Calculated properties

Crystal, Space group, Case, Method, Remark, Result
LiCu4BiO4, C2, -, MACE-MPA-0 (machine-learned potential), without LO-TO splitting, highest zone-center phonon frequency 577 cm⁻¹
ordered Sn0.2Si0.3Ge0.5, C2, "-3% strain along [100], no Poisson relaxation", GFN1-xTB (tight binding), -, "energy relative to the unstrained cell 8.380 meV/atom; uniaxial stress, positive in tension -3.658 GPa"